Computed values

compound; space group; case; theory; result
hexagonal La2O3; P-3m1; point defect Co_La, q = +1, S = 5/2, approximately C_3v symmetry; r2SCAN on HSE06 geometries; "total spin population on the Co atoms 3.13 electrons; total spin population on the La atoms 0.04 electrons; total spin population on the O atoms 1.83 electrons"
sinoite (Si2N2O); -; point defect Co_Si, Q = +1, S = 3, ~C1; DD-PBE0 on HSE06 geometries; "total spin population on the Co atoms 3.12 electrons; total spin population on the N atoms 2.35 electrons; total spin population on the O atoms 0.45 electrons; total spin population on the Si atoms 0.07 electrons"